Calculated properties

HSE12 predicts that the (110) face of V5Mo4Rh (P4/mmm) (4.3 Å slab) (remark: doubtful: it includes the strain energy of another functional's geometry) has an E_surf of 2.96 J/m².

DFT-r2SCAN gives GdYSc2O6 (Pmn2_1) a bulk modulus of 178 GPa.

DFT-r2SCAN gives a neutral N interstitial in BaLaNO (Pca21) (32-atom cell) a total magnetic moment per cell of 1 Bohr magnetons and a largest local spin magnetic moment μ_spin of 0.180 Bohr magnetons.

DFT-r2SCAN gives a Se_Ni center (site 2 of 3) in Ba6Ni5O15 (R32) (1 of 5 replaced) (remark: doubtful) a substitution energy of 0.57 eV.

SOGGA predicts that the (100) face of YScNi2Zn (Imm2) (10.3 Å slab) has a workfunction of 3.60 eV.

DFT-PBEsol gives the (110) surface of Ag5Al2 (I4/mmm) (4.3 Å film) an E_surf of 1.09 J/m².

DFT-r2SCAN predicts that SrS3 (P-42_1m) has a direction-averaged hole mass mh (harmonic mean) of 1.312 m₀.

PBEsol+SOC gives a N_O center (next to 2 Bi and 1 In) in InBiO4 (P2/c) (1 of 16 replaced) a total magnetic moment per cell of 1.075 Bohr magnetons, a largest local spin magnetic moment μ_spin of 0.613 Bohr magnetons and a maximum on-site orbital magnetic moment (absolute value) of 0.004 Bohr magnetons.

M11-L predicts that a Ti_Nb center (site 1 of 4) in Nb2W2CN3 (P3m1) (Ti doping level: 25%) has a density of electronic states g(E) within roughly 0.4 eV on either side of the Fermi level of 0.237 states/eV per atom.

DFT-PBEsol predicts that Cs4Mg2Cd2Sb3As (Fmm2) (remark: doubtful: the gap is so narrow that the bands may be inverted) has a direction-averaged hole mass mh (harmonic mean) of 0.382 m₀.

OFR2 predicts that Ta3Mo3C5N (P2) (remark: doubtful: it includes the strain energy of another functional's geometry) has a ΔHf of -0.43 eV atom⁻¹.

DFT-HSE06 predicts that the (10-10) face of Hf6GaSb2 (P-62m) (13.0 Å slab) has a density of electronic states g(E) within roughly 0.2 eV on either side of the Fermi level of 0.561 states/eV per atom.